Compound & Symmetry & System & Theory & Energy of formation [eV] \\
\hline
ordered Hf$_{0.2}$Zr$_{0.8}$C & I4/mmm, no. 139 & neutral Zr-on-Hf antisite, 50-atom simulation cell, with respect to the elemental phases & PBEsol & 0.1 \\